Simulation summary

formula, symmetry, functional, carrier concentration n = p in the undoped material at 900 K [cm^-3]
LaCuSe2, P21/c, HSE06 + SOC, 1.5e+15